DFT results

r²SCAN gives Ca substituting for Sr in SrZrPI (space group R3m) (1 in 7) a substitutional energy of 0.01 eV.
PBEsol gives substitutional P on the S site in beta-HgS (1 out of 16) a substitutional energy of 1.19 eV.
SevenNet-l3i5 (machine-learned potential) gives substitutional Ca on the Mg site in monoclinic Rb2MgZn2Se4 (space group C2/m) (1 out of 4) a substitutional energy of -1.52 eV.
r²SCAN predicts that substitutional Sb on the Sn site (site 2 of 2) in orthorhombic ordered Sn0.5Ge0.5O2 (space group Pmmm) (1 out of 6) (remark: doubtful) has a substitutional energy of 1.96 eV.
r²SCAN predicts that Fe substituting for Mn in HfMn4Al (space group F-43m) (1 in 16) (remark: doubtful: the cells may be in different spin or electronic states, so their differences needn't come from the stated change) has a substitutional energy of -3.27 eV.
HSE06 predicts that substitutional As on the P site (3-fold site) in monoclinic BaP3 (space group C2/m) (1 out of 24) (remark: doubtful: it includes the strain energy of another functional's geometry) has a substitutional energy of 0.26 eV.
HSE06 gives Sb substituting for Nb (next to 2 C and 4 N) in TiNb3C2N2 (space group I4/mmm) (1 in 12) a substitutional energy of 6.16 eV.
HSE06 gives substitutional Nb on the Zr site (4-fold site) in tetragonal Zr3Ge2 (space group P4/mbm) (1 out of 18) a substitutional energy of 0.35 eV.